An O atom (bonded to 2 Ga and 1 Zn; 2.67 Å from the defect) at interstitial H (charge -1; as a hydroxyl; nearest metals Ga at 2.3 Å, Zn at 2.5 Å, Ga at 2.7 Å, Ga at 2.8 Å and Zn at 3.0 Å) in underdense amorphous InGaZnO4 of density 4.75 g/cm³ was studied in r²SCAN (remark: not checked against measurements; a learned potential made the glass; it may ionize in a larger cell; metals trap two of the electrons, and in HSE06 such forms are almost never as stable as charge +1; includes a lasting rearrangement of the glass; without the cell's charged background, about 0.2 eV higher per unit of positive charge; with the core hole its sign may differ), where its initial-state O 1s binding-energy shift (relative to its element's mean in the defect-free film) equals 0.47 eV and its initial-state O 1s binding-energy shift (relative to the same atom without the defect) equals 0.05 eV.